{"formula": "(2×2)-O_hcp/Ru(0001) at θ_O = 0.25", "case": "surface Ru atom (bonded to H and 9 Ru; 1.2 Å below the adsorbate-free surface's top heavy atom; one of 2 alike) beside intact adsorbed SiMe3(NEt2), coverage 0.99 per nm²", "xc": "r2SCAN ΔSCF on r2SCAN+rVV10 geometries", "remark": "its lab check passed, but had no case like this", "Ru 3d5/2 core-electron binding energy (CEBE) from E_F on a scale anchored to one measured line [eV]": 279.55, "Ru 3d5/2 core-level shift with respect to the substrate line [eV]": -0.45, "Ru 3d5/2 BE shift from the substrate line (initial-state part only) [eV]": -0.41, "Ru 3d5/2 XPS shift due to final-state effects, measured from the substrate's own peak [eV]": -0.04}